DFT results

Crystal & Symmetry & Method & Remark & Mixing enthalpy with respect to Pm-3m BaSnO3 and Pm-3m BaZrO3 [meV/atom] \\
\hline
Ba2ZrSnO6 & Fm-3m & HSE12 & doubtful: the cell and its end members may not have kept one structure & -22.91 \\